Simulation summary

compound, symmetry, functional, ΔHf [eV/atom]
AuPt4Cu4, Imm2, GGA-PBEsol, -0.1